DFT results

Within r2SCAN on HSE06 geometries, Cd at an interstitial site in c-elemental silicon (charge +1, spin 1/2, about Td symmetry, nucleus: Si with 4 Si at 2.34 to 2.47 Å and 1 Cd at 2.54 Å, 2.54 Å from the atom with the most spin, mean of 4 alike) (remark: this charge is never the stable one; probably depends on the cell's size) is found to have a local spin population from Voronoi analysis of 0.024 electrons.
vanadium on S's site in free-standing monolayer 2H-WS2 was studied in HSE06 (remark: such sites, shapes and spins missed their lab check), where its dNN(V–W), q = -1 equals 2.65 Å and its Bader charge on V (q = -1) equals 0.89 e.
The reaction O-H* + SiH3Cl → O-SiH3* + HCl on amorphous SiO2 with 4.1 OH per nm² (1.45 nm² cell) was studied in ωB97M-V//r2SCAN+rVV10 with a CCSD(T) cluster correction (remark: not checked against measurements; one patch of a glass that a learned potential made; the reference surface relaxed to a lower form; the slab has a lower form), where its ΔE_rxn (separated reactants → adsorbed products) equals -0.52 eV, its energy of the separated products relative to the separated reactants equals -0.19 eV and its product desorption energy equals 0.34 eV.
Within RPBE, P at the fcc Rh Σ9 (114)[1-10] symmetric tilt GB (one impurity atom per 1.23 nm²) (remark: only its sign in r2SCAN was checked against measurements; the fracture surfaces are metastable) is found to have a Rice-Wang embrittlement energy per solute atom, signed negative for embrittlers and positive for cohesion enhancers, solute at its lowest-energy site on either fracture surface of -1.51 eV.
Within PBEsol + dilute-defect thermodynamics, orthorhombic ZrSi (zirconium monosilicide) in Cmcm (0.2 at.% Si-rich) (remark: the same calculation in r2SCAN missed its lab check on diffusion in compounds; a lower path may exist) is found to have a Q_eff for Si vacancy-mediated diffusion, ∥ b, 300 °C (E_f + Em) of 9.06 eV, a Q_eff for Zr vacancy-mediated diffusion, ∥ b, 300 °C (E_f + Em) of 5.77 eV, an Arrhenius activation energy of Db for the Si antisite-vacancy pair at 300 °C, including defect formation and migration of 4.07 eV, an Arrhenius activation energy of Db for the Zr antisite-vacancy pair at 300 °C, including defect formation and migration of 14.78 eV, an effective activation energy for divacancy-mediated diffusion along the b axis at 300 °C (formation + migration) of 7.17 eV and a Q_eff for Si interstitial-mediated diffusion, ∥ b, 300 °C (E_f + Em) of 5.60 eV.
Within PBEsol, tetragonal RhTi2 in I4/mmm (remark: not checked against measurements) is found to have a λe-ph of 0.160, a transport e-ph coupling strength in the a direction, λtr,a of 0.143, a transport electron-phonon coupling constant λtr along c of 0.153 and a logarithmically averaged phonon energy ħω_log of 24.2 meV.
Within RPBE//r2SCAN+rVV10, the reaction 1/2 O2(g) → O(surface) on initially unpassivated platinum (111) surface with oxygen adsorbed to an areal density of 5.0 atoms/nm² (periodic surface cell, 0.80 nm² in area) (remark: r2SCAN+rVV10 missed its lab check; r2SCAN+rVV10's magnetism here may be an artefact) is found to have an integral reaction energy at this coverage, averaged from zero coverage of -0.63 eV and a coverage-averaged reaction energy, 3.7 nm⁻² → this coverage of -0.10 eV.
Within rev-vdW-DF2, the reaction AlH(Me-amd)* → Al(Me-amd)* + H* on Al-terminated RuAl(100) (Me-amd: N,N'-dimethylacetamidinate) (remark: this method puts whole depositions too far uphill) is found to have a ΔE_rxn (species adsorbed separately) of 0.44 eV.
Within LDA, polar orthorhombic (Pca21) HfO2 ((101) film at +1% biaxial strain) (remark: not checked against measurements) is found to have a tr(ε^S)/3 (static, relative) of 21.9, a static dielectric constant normal to the film at fixed strain of 20.0, an orientationally averaged ε∞ of 5.16, a static dielectric constant along the long a axis at fixed strain of 19.4, an ε22^S (static) of 24.9 and an ε33^S (static, polar axis c) of 21.5.
A Zn atom (neighbours O at 1.97, 1.99, 1.99 and 2.04 Å; nearest metal Ga at 2.77 Å; 5.29 Å from the defect) at an O vacancy (charge +1; the missing O was bonded to 2 Ga and 1 Zn; nearest metals Ga at 1.5 Å, Ga at 2.0 Å, Zn at 2.1 Å, Ga at 3.3 Å and Ga at 3.4 Å) in Ga-Zn-O in the amorphous phase (Ga:Zn at. ratio 1:1) was studied in HSE06 on r2SCAN geometries (remark: a learned potential made the glass; this form is never the stable one in HSE06), where its atomic s spin population ρs in the PAW sphere equals 0.002 electrons, its α minus β p-electron population in the atom's PAW sphere equals 0.002 electrons and its d spin density integrated over the atom's PAW sphere equals 0.001 electrons.
aqueous-phase [Zr(C3H2O4)2(H2O)4] (square antiprismatic, singlet, ligand bound by 4 carboxyl O; ligand, in any protonation state: malonate) was studied in ωB97M-V/SMD//B3LYP-D4 with no outer waters, where its lowest Zr–O(carboxyl) Wiberg bond index equals 0.53, its largest Wiberg bond index between Zr and a carboxyl O of the ligand equals 0.58, its WBI_min(Zr–OH2) equals 0.30 and its maximum Zr–OH₂ Wiberg bond index equals 0.33.
Ta incorporated on the Al sublattice in rhombohedral aluminum trifluoride (growth conditions chosen to minimise the dopant's formation energy, chemical potentials of -0.07 eV (Ta) and -3.04 eV (Al) referenced to the elements) was studied in r2SCAN with HSE06 band edges (remark: not checked against measurements), where its ΔEf(q = +1) with the Fermi energy at the VBM equals -4.54 eV, its ΔEf(q = 0) with the Fermi energy at the VBM equals 2.44 eV, its ΔEf(q = -1) with the Fermi energy at the VBM equals 11.65 eV and its energy of defect formation with the Fermi level at the gap centre equals 0.71 eV.
Within r2SCAN, an In atom (bonded to 5 O; 3.95 Å from the defect) at interstitial H (charge -1; as a hydroxyl; nearest metals Ga at 2.5 Å, In at 2.8 Å, Zn at 2.8 Å, Zn at 3.2 Å and Ga at 3.3 Å) in a-In–Ga–Zn–O with cation ratio In:Ga:Zn = 3:1:2 (remark: such values missed their lab check, which had only other elements; a learned potential made the glass; it may ionize in a larger cell; metals trap two of the electrons, and in HSE06 such forms are almost never as stable as charge +1) is found to have a ¹¹⁵In quadrupole coupling C_Q (eQV_zz/h) of 166 MHz and a quadrupolar asymmetry parameter ηQ of 0.24.
An O atom (bonded to 2 In and 1 Ga; 2.83 Å from the defect) at an O vacancy holding one H (charge -1; as H on metal; the missing O was bonded to 3 In and 1 Zn; nearest metals Zn at 1.6 Å, In at 1.9 Å, In at 2.4 Å, In at 2.4 Å and Ga at 3.5 Å) in InGaZnO4 (amorphous) was studied in LAK on r2SCAN geometries (remark: such values missed their lab check; a learned potential made the glass; metals trap two of the electrons, and in HSE06 such forms are almost never as stable as charge +1), where its C_Q(¹⁷O) equals 5.12 MHz.
Within rev-vdW-DF2, the reaction NH3* + O* → NH2* + OH* on Ru(0001) (remark: this method missed its lab check) is found to have an Ea relative to separately adsorbed reactants of 1.15 eV.
Within detailed balance with unit sticking on r2SCAN+rVV10//rev-vdW-DF2, Al(CH3)2Cl* on Al/Ir-terminated IrAl(110) (remark: the same calculation in rev-vdW-DF2 missed its lab check on binding energies) is found to have a log10 of the thermal desorption rate constant k_des in s⁻¹ at 200 °C of -4.2, a log10 of the thermal desorption rate constant k_des in s⁻¹ at 300 °C of -0.3 and a log10 of the thermal desorption rate constant k_des in s⁻¹ at 400 °C of 2.4.
Within LC-ωPBE-D3(BJ)/SMD//B3LYP-D4, the cleavage of the Si–Ge bond by aqueous OH⁻ in the SiH2(GeH3)-GeH3 cluster model of SiGe (plus 3 explicit H2O, etchant conc. 1 M, proceeding directly with no adduct on a path other than the lowest found) (remark: this method missed its lab check; ωB97M-V's barriers for Ge and SiGe are far above those from measured etch rates) is found to have an activation free energy at 25 °C (largest rise from the reactants or any earlier minimum) of 65.6 kJ/mol.
gaseous RuO2H (name: hydridodioxoruthenium) was studied in ωB97M-V without VV10//ωB97X-D3(BJ), where its μ equals 1.31 D.
Within r2SCAN+rVV10, the reaction Al-N + NH3 → Al-NH2 + H-N of one molecule with one Al-N bond in amorphous phase of AlN (at one 2.06 Å bond picked for a low transition state, with the attacked Al bonded to 5 N, and the leaving N to 4 Al at angles of 99°, 116° and 137° to the bond, with the molecule beside it, before it reacts) (remark: a learned potential made the glass; other bonds change too) is found to have an Al–N distance (attacked atom to leaving atom) of 2.15 Å, an interatomic distance from the attacked Al center to the N of the reacting molecule of 2.70 Å, a distance between the attacking molecule's nitrogen and the transferring hydrogen of 1.07 Å and a d(N_leaving–H_transferred) of 1.60 Å.
An F atom (bonded to W, and to 2 Mo of the surface; one of 2 alike) of intact adsorbed WF6 on pristine Mo(110) (areal coverage of 0.89 per square nanometer) was studied in PBEsol ΔSCF on r2SCAN+rVV10 geometries (remark: not checked against measurements; partly dissociated, with a bond stretched by over 18%; at best metastable, as a reacted form is lower), where its F 1s core-level shift (CLS) from F bound to W in gas-phase WF6 after conversion to the vacuum scale by adding the adsorbate-free surface's work function equals -4.34 eV.
Within r2SCAN with a full core hole, an O atom (neighbours Ga at 1.83 Å (which has 4 O), In at 2.15 Å (6 O), In at 2.17 Å (6 O)) in In-Ga-O in the amorphous phase (In:Ga at. ratio 1:1) (quenched, defect-free, sample ID 3, 1 eV broadening applied, energy calibrant: measured ZnO peak) (remark: such values missed their lab check; a learned potential made the glass) is found to have a photon energy at which the O K-edge absorption cross section first reaches 0.25 Mb of 531.93 eV, a centroid energy of the O K-edge absorption spectrum between 528 and 548 eV of 538.04 eV, an O K-edge NEXAFS peak position (1st of 2) of 534.1 eV and an O K-edge absorption peak energy (2nd of 2 peaks) of 540.5 eV.
Within r2SCAN+rVV10, the reaction HfCl4 → HfCl3* + Cl* at a full inhibitor layer of diethyl sulfide (bound by Et2S → C4H9S* + ½ H2; 2.7 per nm²) on bare Cu(111) (1.48 nm² cell) (remark: the inhibitors move aside, over an unknown barrier) is found to have an interatomic distance between the reacting hafnium and chlorine atoms at the transition state of 3.60 Å and an interatomic distance between the reacting chlorine and copper atoms at the transition state of 2.77 Å.
Within transition-state theory on r2SCAN+rVV10, the reaction Si-Si + H2 → Si-H + H-Si of one molecule with one Si-Si bond in amorphous Si40C44H60 (SiC:H, [H] = 42 at.%) (at one 2.29 Å bond picked for a low transition state, with the attacked Si bonded to 2 C and 2 Si, and the leaving Si to 1 H, 2 C and 1 Si at angles of 94°, 107° and 116° to the bond) (remark: not checked against measurements; the glass is a bond-switching model; other bonds change too; no tunnelling or back reaction) is found to have a pre-exponential factor including the ZPE term at 25 °C (log10 of the value in s⁻¹) of 12.7, a log10 rate coefficient (s⁻¹, molecule already at the bond, 400 °C) of 1.5, a log10 of the reaction rate per bond in s⁻¹ at 400 °C, in equilibrium with the gas at 1 bar of -5.2, a pre-exponential factor including the ZPE term at 400 °C (log10 of the value in s⁻¹) of 12.2, a log10 rate coefficient (s⁻¹, molecule already at the bond, 900 °C) of 5.8 and a log10 of the reaction rate per bond in s⁻¹ at 900 °C, in equilibrium with the gas at 1 bar of -0.2.
Within PBEsol ΔSCF on r2SCAN+rVV10 geometries, a surface Zr atom (bonded to 6 O; 2.1 Å below the surface's top heavy atom; one of 3 alike) of hydroxylated (-111) surface of monoclinic ZrO2 (2.3 terminal OH/nm², 2.3 bridging OH/nm², 2.3 H2O/nm²) (remark: its lab check passed, but had no case like this; less sure for a transition metal in a compound) is found to have a Zr 3d5/2 chemical shift referenced to the substrate's own Zr 3d5/2 line of 0.22 eV.
the gas-phase dissociative electron attachment e⁻ + Sc(OMe)3 → Sc(OMe)2 + OCH3⁻ was studied in r2SCAN-D4//ωB97X-D3(BJ) (remark: not checked against measurements), where its thermochemical threshold Eth(0 K) equals 3.29 eV.
Within scalar-relativistic r2SCAN, the isolated neutral Cu–Bi diatomic system (lowest state identified, spin-unrestricted SCF) is found to have a S² expectation value at an internuclear distance of 1.4 Å of 2.01, a S² expectation value at an internuclear distance of 1.5 Å of 2.01, a S² expectation value at an internuclear distance of 1.6 Å of 2.01, a S² expectation value at an internuclear distance of 1.8 Å of 2.01, a S² expectation value at an internuclear distance of 2 Å of 2.01 and a S² expectation value at an internuclear distance of 2.2 Å of 2.01.
the reaction Ir(MeCp)(cod)* → Ir(cyclo[C(CH2)CHCHCHCH])(cod)* + H* on Ir(111) precovered with 0.6 (MeCp) per nm² (1.61 nm² cell, cod: 1,5-cyclooctadiene) was studied in harmonic transition-state theory on optB88-vdW//rev-vdW-DF2 (remark: the same calculation in rev-vdW-DF2 missed its lab check on clean surfaces' barriers; any barrier to entering the layer is left out; may be too fast, as any rise to the separated fragments isn't counted), where its log₁₀ of the reaction probability per gas-surface collision at 300 °C, without blocking by the layer equals -0.8.
Within PBEsol on HSE06 geometries, F incorporated on the O sublattice in theta-aluminium oxide (charge 0, spin 1/2, on the O site with 3 Al at a mean 1.79 Å, about Cs symmetry, nucleus: Al with 1 F at 1.81 Å and 5 O at 1.82 to 2.00 Å, 3.51 Å from the atom with the most spin) (remark: this charge is never the stable one; the isotropic part lacks core polarization) is found to have an a_iso(²⁷Al) of 53.2 MHz and an axial part b of the aluminum-27 hyperfine interaction (A∥ = A_iso + 2b) of 2.33 MHz.
gaseous SnCl3(NHtBu)⁺ (doublet, cation of: (tert-butylamido)trichlorotin) was studied in ωB97X-D3(BJ) (remark: the ion is at best metastable), where its r(Sn-Cl) (center to ligand) equals 2.253 Å, its tin–nitrogen distance equals 2.130 Å, its minimum bond angle θ(Cl–Sn–Cl) equals 114 degrees, its ∠(Cl–Sn–Cl)_max equals 115 degrees, its smallest Cl–Sn–N bond angle equals 99 degrees and its maximum Cl–Sn–N valence angle equals 106 degrees.
An isolated 1.74 nm thick (111) slab of cubic CoSi2 (cobalt disilicide) in Fm-3m (17 atomic planes thick, silicon outermost on each side, initially 1.53 Å from the silicon plane beneath, conduction along [10-1] at 300 K) was studied in RPBE on rescaled r2SCAN geometries (remark: not checked against measurements), where its G_ball/W equals 15.8 G₀/nm, its ballistic electrical conductance divided by cross-section area equals 0.694 ×10¹⁵ S/m², its specific ballistic conductance (G/A) divided by its bulk value equals 0.887 and its σ/σ_bulk (same constant τ) equals 0.767.
Within HSE06, hexagonal As7K2Ni12 in P-6 (r2SCAN-relaxed structure) is found to have a Fermi velocity averaged over the Fermi surface of 3.85 ×10⁵ m/s.
Within CCSD(T)//ωB97X-D3(BJ), the gas-phase dissociative ionization e⁻ + AsHPh → AsH + Ph⁺ + 2 e⁻ (remark: not checked against measurements) is found to have a thermochemical threshold Eth(0 K) of 11.28 eV.